Simulation summary

## BaAu2O4 [Cmmm]
HSE06 results
calculated band gap E_g: 2.98 eV

## LaAgCdAs2 [P3m1]
HSE06 with spin-orbit coupling results
calculated band gap E_g: 0.96 eV

## pekovite (SrSi2B2O8), NSP calculation
r2SCAN results
calculated band gap E_g: 6.28 eV

## Ca2HgGa [Fm-3m]
r2SCAN results
calculated band gap E_g: 0.00 eV

## BiF3 [Fm-3m]
HSE06 results
calculated band gap E_g: 5.91 eV

## Li2Ge3ON4 [Pca2_1]
HSE06 results
calculated band gap E_g: 4.45 eV

## NaInCl2 [P4/mmm]
r2SCAN+rVV10 results
calculated band gap E_g: 1.19 eV

## TlGaAs2 [Pmn2_1]
r2SCAN+rVV10 results
calculated band gap E_g: 0.00 eV

## delafossite copper indium oxide [R-3m]
an optimally tuned hybrid with spin-orbit coupling results
calculated band gap E_g: 2.30 eV

## yttrium cyanamide [C2/m]
HSE06 results
calculated band gap E_g: 3.57 eV

## ordered Ba0.75Ca0.25TiO3 [Cm]
HSE06 results
calculated band gap E_g: 3.49 eV

## BaPbCl4 [I4_1/amd]
HSE06 results
calculated band gap E_g: 5.06 eV

## scandium monoantimonide [P6_3/mmc]
r2SCAN results
calculated band gap E_g: 0.00 eV

## RaBaN2H2 [P4mm]
HSE06 results
calculated band gap E_g: 2.29 eV

## Ba2Ir [Fm-3m]
r2SCAN+rVV10 results
calculated band gap E_g: 0.00 eV

## Zr5Tc [C2/m]
r2SCAN results
calculated band gap E_g: 0.00 eV